Calculated properties

## clean monoclinic HfO₂(001) surface, Al atom (in C4H10Al; bonded to 2 C, and to 2 O of the surface) of reacted AlEt3 (split into C4H10Al (on Hf and O) and C2H5 (on Hf)), areal coverage of 0.95 per square nanometer
r2SCAN+rVV10 results
remark: the surface is metastable, as it has a lower form; other products may be lower
distance from Al to its nearest bonded C neighbour: 1.96 Å
largest bonded Al–C distance: 2.04 Å
length of the shortest bond from aluminum to surface oxygen: 1.79 Å
Al-O bond length to surface (max): 1.83 Å
z coordinate relative to the highest non-hydrogen atom of the slab without adsorbate: 1.3 Å

## exchange reaction TaHI₄(g) + SiH₄(g) → TaH₂I₃(g) + SiH₃I(g)
transition-state theory with Eckart tunneling on ωB97M-V//ωB97X-D3(BJ) results
remark: not checked against measurements
log10 rate constant (cm3 molecule-1 s-1, 100 °C, high-P limit): -25.0
log10 rate constant (cm3 molecule-1 s-1, 200 °C, high-P limit): -22.6
log10 rate constant (cm3 molecule-1 s-1, 300 °C, high-P limit): -20.9
log10 rate constant (cm3 molecule-1 s-1, 400 °C, high-P limit): -19.8

## Al(111) surface, no adsorbates or surface termination groups, reaction TiCl4 → TiCl3* + Cl* (dissociative adsorption), 1.10 nm² supercell
RPBE//r2SCAN+rVV10 results
remark: r2SCAN+rVV10 missed its lab check on barriers; a structure isn't fully relaxed
forward reaction barrier from the adsorbed state: 0.15 eV
apparent activation energy (TS relative to the separated reactants): 0.24 eV
reverse barrier height E_b,rev: 0.13 eV
energetic span δE, max(E_j − E_i) with state j after state i: 0.24 eV

## MoOBr₄* dissociation to MoBr₄* and O* on Mo/Si-terminated t-MoSi₂(110)
optB88-vdW//rev-vdW-DF2 results
remark: this method puts whole depositions too far uphill
reaction energy at infinite separation of the adsorbed species: -0.68 eV

## baddeleyite (zirconium oxide), Nb–H defect pair (Nb_{Zr}–Hᵢ), charge +1, spin 1/2, about C1 symmetry, nucleus: O with 1 Nb at 2.15 Å and 3 Zr at 2.17 to 2.28 Å, 2.15 Å from the atom with the most spin
HSE06 results
oxygen-17 hyperfine interaction tensor eigenvalue closest to zero: 1.72 MHz
¹⁷O principal hyperfine coupling constant (middle by magnitude): 2.83 MHz
oxygen-17 hyperfine interaction tensor eigenvalue farthest from zero: -6.89 MHz
core contribution to the ¹⁷O Fermi contact term: 0.81 MHz

## alpha-quartz SiO2 (space group P3221), Al on Si's site next to interstitial F, net spin 1 μB at charge +1 and 0 μB at charge 0
HSE06 results
remark: the same atoms are lower as another defect; such values missed their lab check
energy of the effective phonon mode at charge +1, 1D configuration coordinate for the +1/0 transition: 27 meV
energy released on relaxing charge state 0 from the equilibrium geometry of charge state +1 to its own: 1.19 eV
Huang–Rhys factor S for relaxation in charge state 0 from the geometry of charge state +1: 27
energy of the effective phonon mode at charge 0, 1D configuration coordinate for the +1/0 transition: 35 meV
emission bandwidth at 0 K for electron capture by a center of charge +1: 0.66 eV

## Y at the Σ11 (332)[11̄0] symmetric tilt grain boundary in bcc Mo, Mo substitutional site, 2.5 Å off the boundary plane, 1 solute/0.93 nm²
r2SCAN results
remark: this method missed its lab check
impurity segregation energy with respect to the substitutional position in bulk Mo (negative = attractive): -1.03 eV

## crystalline MgF₂ (space group P42/mnm), etch reaction MgF2(s) + H(Me2amd)(g) → MgF(Me2amd)(g) + HF(g) (Me2amd = N,N'-dimethylacetamidinate)
r2SCAN+rVV10 results
overall reaction energy per atom removed: 4.29 eV